Computed values

At the PBE+D3(BJ) level, a neutral Sn interstitial in ZrSn2S4Se2 [P3m1] (36-atom cell) (remark: doubtful) shows a total magnetization of the cell of 0.441 μ_B and a largest atomic spin magnetic moment of 0.051 μ_B.
According to PBEsol, Cd2ZnTe3 [Cc] has a cell parameter a of 7.764 Å, a length of lattice vector b of 13.48 Å, a lattice parameter c of 7.751 Å, a mass per unit volume of 5.837 g/cc, a ⟨d$_{NN}$⟩ of 2.689 Å and a lattice angle β of the conventional cell of 109.3 degrees.
At the PBE level, the (11$\bar{2}$0) face of MgZnO$_{2}$ [R$\bar{3}$m] (film thickness 4.6 Å) shows a conduction band minimum below the vacuum level of 4.14 eV.
At the PBE level, the (010) face of RuRhCoAl$_{3}$ [Amm2] (film thickness 6.2 Å) shows a vacuum work function of 4.57 eV.
According to PBE, zinc metastannate (ZnSnO$_{3}$) [C2/m] has an atomic volume of 14.2 Å^3/atom.
According to PBE+D3(BJ), the (010) face of In$_{2}$AlPSb$_{2}$ [Cm] (film thickness 8.8 Å) has a conduction band minimum below the vacuum level of 3.92 eV.
According to LDA, the (11$\bar{2}$0) face of tantalum phosphide (TaP) [P$\bar{6}$m2] (film thickness 9.9 Å) has an electronic DOS in a window of about ±0.2 eV centered on the Fermi energy of 0.494 states/eV per atom.
At the MACE-MPA-0+D3(BJ) (machine-learned potential) level, In$_{4}$GaSb$_{5}$ [Imm2] shows an atomic volume of 33.4 Å^3/atom.
At the PBE level, Al2CO [P-6m2] shows an atomic volume of 10.7 Å^3/atom.
At the PET-OMAD-S (machine-learned potential) level, CsK$_{3}$Cl$_{2}$I$_{2}$ [I4/mmm] shows a ΔE$_{f}$ of -1.75 eV per atom.
As measured, K (Im-3m) has a mean surface energy of 0.12 J/m². At the PBEsol level, the (110) face of potassium (K) [Im$\bar{3}$m] (film thickness 14.8 Å) shows a surface energy of 0.11 J/m2.
At the PBE+D3 level, antifluorite lithium selenide [Fm$\bar{3}$m] shows a theoretical energy band gap of 2.92 eV.
According to PBE, Au substituting for Pt (next to 4 Fe, 4 Ni and 4 Pt) in Fe2Pt3PdNi2 [Cmmm] (16.7% Au) has an electronic DOS in a window of about ±0.4 eV centered on the Fermi energy of 0.954 states/eV per atom, a spin polarization near E$_{F}$ of -55.08 %, a total magnetization of the cell of 18.49 μ_B and a largest atomic spin magnetic moment of 3.207 μ_B.
At the vdW-DF2 level, Ge substituting for As in CdAs2 [I4122] (under +1% of biaxial strain in the (001) plane, 25% Ge) shows a theoretical electronic gap between occupied and empty levels of 0.000 eV.
According to WC, the (001) face of fcc nickel (film thickness 10.6 Å) (remark: doubtful) has an electronic density of states at the Fermi level N(E$_{F}$) of 1.720 states/eV per atom.
At the PBEsol level, CoAl$_{7}$ [P$\bar{6}$m2] shows an electronic DOS in a window of about ±0.4 eV centered on the Fermi energy of 0.486 states/eV per atom, a spin polarization near E$_{F}$ of -7.64 % and a largest atomic spin magnetic moment of 0.480 μ_B.